First-principles data

Compound & Symmetry & System & Theory & Result \\
\hline
Na$_{3}$BS$_{3}$ & C2/c & As replacing S (site 2 of 2), 1 in every 12 substituted & DFT-LDA & calculated energy separation between the highest filled and lowest empty states 0.095 eV \\
ZnAuYLa & P4mm & (110) surface, thickness t = 10.2 Å & GGA-PBEsol & density of states N(E) averaged over approximately E$_{F}$ ± 0.2 eV 0.937 states/eV per atom \\
B4NP2As & Cm & (010) surface, 7.6 Å film & HSE06 hybrid DFT & calculated energy band gap 1.76 eV \\
Fe$_{4}$RuV$_{5}$ & P4/mmm & - & BLYP & net magnetization 0.36 μB/atom \\
AlGa$_{4}$As$_{4}$Sb & R3m & - & r2SCAN+rVV10 & calculated energy separation between the highest filled and lowest empty states 0.109 eV \\
WTi2SiC4 & Pm & Ge substituting for C (next to 1 Si, 2 Ti and 1 W), 1 in 16 & SCAN+rVV10 & density of states N(E) averaged over approximately E$_{F}$ ± 0.4 eV 0.332 states/eV per atom \\
TaHf$_{3}$S$_{2}$Te$_{5}$Se & Pm & - & rVV10 & formation energy per atom -0.89 eV atom⁻¹ \\
Al$_{3}$Co$_{3}$NbTa & P4mm & Au replacing Co (next to 4 Al, 4 Co and 4 Ta), 1 in every 12 substituted & r2SCAN meta-GGA & density of states N(E) averaged over approximately E$_{F}$ ± 0.4 eV 0.587 states/eV per atom; spin polarization ratio near the Fermi energy -8.46 %; cell spin magnetic moment 12.77 μ_B; maximum atom-resolved spin moment 1.565 μ_B \\
NiPtBa$_{6}$ & P$\bar{3}$1c & - & PET-OMat-S (machine-learned potential) & Hill shear modulus 7.17 GPa; aggregate Young's modulus Y (VRH) 18.14 GPa; single-crystal elastic constant C11 21.71 GPa; single-crystal elastic constant C12 8.60 GPa; single-crystal elastic constant C13 7.36 GPa; single-crystal elastic constant C33 25.64 GPa \\
Cu$_{5}$AgNi & I4mm & (100) surface, thickness t = 3.9 Å & GGA-PBEsol & density of states N(E) averaged over approximately E$_{F}$ ± 0.2 eV 0.573 states/eV per atom; spin polarization ratio near the Fermi energy -33.03 %; maximum atom-resolved spin moment 0.642 μ_B \\
Hg$_{2}$Cd$_{3}$Se$_{2}$Te$_{3}$ & Cm & - & PET-MAD-S 1.6 (machine-learned potential) & lowest optical-branch frequency at the BZ center (negative for an imaginary mode) 15.99 cm⁻¹ \\
Ca2Fe2Ge2N & C2/m & - & GGA-PBEsol & elastic Debye temperature θ$_{D}$ 436.4 K \\
Ag$_{4}$Sb$_{3}$AsSe$_{4}$ & Pm & - & DFT-LDA & calculated energy band gap 0.00 eV \\
Pt$_{3}$Te$_{2}$ & R32 & (10$\bar{1}$1) surface, thickness t = 14.1 Å & GGA-PBEsol & calculated energy band gap 0.00 eV \\
Cu$_{2}$Ca$_{2}$PAs & P$\bar{6}$m2 & - & BEEF-vdW & cell volume per atom 19.9 Å³ per atom \\
Ga$_{2}$In$_{5}$PSb$_{6}$ & R3m & - & SevenNet-l3i5+D3(BJ) (machine-learned potential) & single-crystal elastic constant C44 12.44 GPa; Poisson's ratio (Voigt–Reuss–Hill average) 0.334; empirically estimated Vickers hardness 2.173 GPa \\